Co₃Sb₄O₆F₆ (R3, No. 146) | r2SCAN+U | principal EFG component V_zz at the Co site 10.0 ×10²¹ V/m² | asymmetry parameter of the electric field gradient at Co 0.66 | modulus of the cobalt nuclear quadrupole coupling e²Qq/h 102 MHz | highest pure quadrupole resonance frequency of cobalt 20.9 MHz
HfRhIn (P6̄2m, No. 189) | DFT (r2SCAN) | principal EFG component V_zz at the Hf site 7.38 ×10²¹ V/m² | asymmetry parameter of the electric field gradient at Hf 0.87 | modulus of the hafnium nuclear quadrupole coupling e²Qq/h 602 MHz | highest pure quadrupole resonance frequency of hafnium 118 MHz | principal EFG component V_zz at the In site 10.5 ×10²¹ V/m² | asymmetry parameter of the electric field gradient at In 0.16
FeRhGa₂ (P4/mmm, No. 123) | DFT (r2SCAN) | principal EFG component V_zz at the Fe site -2.97 ×10²¹ V/m² | asymmetry parameter of the electric field gradient at Fe 0.00 | principal EFG component V_zz at the Rh site 5.56 ×10²¹ V/m² | asymmetry parameter of the electric field gradient at Rh 0.00 | principal EFG component V_zz at the Ga site -2.49 ×10²¹ V/m² | asymmetry parameter of the electric field gradient at Ga 0.00
Gd3Mg3CuGa2 (P-62m) | DFT (r2SCAN) | principal EFG component V_zz at the Gd site -10.3 ×10²¹ V/m² | asymmetry parameter of the electric field gradient at Gd 0.95 | modulus of the gadolinium nuclear quadrupole coupling e²Qq/h 317 MHz | highest pure quadrupole resonance frequency of gadolinium 181 MHz | principal EFG component V_zz at the Mg site -0.05 ×10²¹ V/m² | asymmetry parameter of the electric field gradient at Mg 0.28
LiAcOS (P4/nmm, No. 129) | DFT (r2SCAN) | principal EFG component V_zz at the O site 0.83 ×10²¹ V/m² | asymmetry parameter of the electric field gradient at O 0.00 | modulus of the oxygen nuclear quadrupole coupling e²Qq/h 0.517 MHz | highest pure quadrupole resonance frequency of oxygen 0.155 MHz | principal EFG component V_zz at the S site -0.88 ×10²¹ V/m² | asymmetry parameter of the electric field gradient at S 0.00
In₂TiO₃ (Pnma, No. 62) | r2SCAN+U | principal EFG component V_zz at the Ti site 3.54 ×10²¹ V/m² | asymmetry parameter of the electric field gradient at Ti 0.30 | modulus of the titanium nuclear quadrupole coupling e²Qq/h 21.1 MHz | highest pure quadrupole resonance frequency of titanium 4.49 MHz
Nb₅Ru₄Si₄ (I4/m, No. 87) | DFT (r2SCAN) | principal EFG component V_zz at the Ru site 3.64 ×10²¹ V/m² | asymmetry parameter of the electric field gradient at Ru 0.30 | modulus of the ruthenium nuclear quadrupole coupling e²Qq/h 40.5 MHz | highest pure quadrupole resonance frequency of ruthenium 11.9 MHz | principal EFG component V_zz at the Si site 1.30 ×10²¹ V/m² | asymmetry parameter of the electric field gradient at Si 0.21
ordered RaSe₀.₂₅S₀.₇₅ (Cmmm, No. 65) | r2SCAN+rVV10 | principal EFG component V_zz at the Se site 0.33 ×10²¹ V/m² | asymmetry parameter of the electric field gradient at Se 0.87
C₁₈H₁₄F₂N₂Si (P1̄, No. 2) | r2SCAN+rVV10 | principal EFG component V_zz at the Si site -6.21 ×10²¹ V/m² | asymmetry parameter of the electric field gradient at Si 0.85
Y2GaSbO7 (Imma) | DFT (r2SCAN) | principal EFG component V_zz at the Ga site -5.80 ×10²¹ V/m² | asymmetry parameter of the electric field gradient at Ga 0.71 | modulus of the gallium nuclear quadrupole coupling e²Qq/h 24.0 MHz | highest pure quadrupole resonance frequency of gallium 12.9 MHz | principal EFG component V_zz at the Sb site 13.7 ×10²¹ V/m² | asymmetry parameter of the electric field gradient at Sb 0.31
LaPtAl (P6̄2m, No. 189) | DFT (r2SCAN) | principal EFG component V_zz at the La site 12.2 ×10²¹ V/m² | asymmetry parameter of the electric field gradient at La 0.75 | modulus of the lanthanum nuclear quadrupole coupling e²Qq/h 60.7 MHz | highest pure quadrupole resonance frequency of lanthanum 12.2 MHz | principal EFG component V_zz at the Al site -1.61 ×10²¹ V/m² | asymmetry parameter of the electric field gradient at Al 0.71
ordered Hf₁.₅Zr₀.₅Mn (P4/mmm, No. 123) | DFT (r2SCAN) | principal EFG component V_zz at the Zr site -4.96 ×10²¹ V/m² | asymmetry parameter of the electric field gradient at Zr 0.00 | modulus of the zirconium nuclear quadrupole coupling e²Qq/h 21.1 MHz | highest pure quadrupole resonance frequency of zirconium 6.33 MHz | principal EFG component V_zz at the Mn site -1.54 ×10²¹ V/m² | asymmetry parameter of the electric field gradient at Mn 0.00